When HfRh2Zn in Fm-3m (constrained to the HfAu2Zn lattice) is calculated with HSE06, the D(E) averaged from about 0.2 eV below to about 0.2 eV above EF is 0.204 states/eV per atom and the Fermi velocity averaged over the Fermi surface is 4.462 10⁵ m/s.